Calculated properties

* (100)-oriented orthorhombic copper germanium telluride surface (space group Imm2), 8.5 Å thick film: DFT-PBEsol surface energy per unit area 0.38 J/m²